First-principles data

compound; symmetry; functional; result
Fe3Ir; R-3m; r2SCAN; "EFG asymmetry (Fe) 0.73; principal EFG component Vzz at the Ir site -4.99 ×10²¹ V/m²; EFG asymmetry (Ir) 0.00; magnitude of e²qQ/h at the Ir site 98.4 MHz; highest ν_NQR(Ir) 49.2 MHz"
CaLa3Ir; P21; r2SCAN; "EFG asymmetry (Ca) 0.10; principal EFG component Vzz at the Ir site 25.4 ×10²¹ V/m²; EFG asymmetry (Ir) 0.73"
Cu2GaRuO4; P-3m1; r2SCAN; EFG asymmetry (Ru) 0.06
TaPdAu; Imm2; r2SCAN; "EFG asymmetry (Ta) 0.23; EFG asymmetry (Pd) 0.33"
La2RuOsP2O2; P-4m2; r2SCAN; EFG asymmetry (La) 0.31
CrRh2Pt8; C2/m; r2SCAN; EFG asymmetry (Rh) 0.69
Li2AuNpO6; C2/m; r2SCAN; "EFG asymmetry (Li) 0.07; principal EFG component Vzz at the Au site 11.9 ×10²¹ V/m²; EFG asymmetry (Au) 0.55"
VCo2Ir; P4/mmm; r2SCAN; EFG asymmetry (Co) 0.74
CuOsF6; P-31c; r2SCAN+U; "EFG asymmetry (Cu) 0.00; principal EFG component Vzz at the Os site 2.35 ×10²¹ V/m²; EFG asymmetry (Os) 0.00"
MoNi5Pt6; Immm; r2SCAN; EFG asymmetry (Mo) 0.42
Fe3Rh2Ir6; P-1; r2SCAN; EFG asymmetry (Rh) 0.14
FePt3Cu; C2/c; r2SCAN; EFG asymmetry (Fe) 0.29